Simulation summary

DFT-HSE06 predicts that In2Ga2PAs3 in P3m1 has a calculated electronic band gap of 0.48 eV.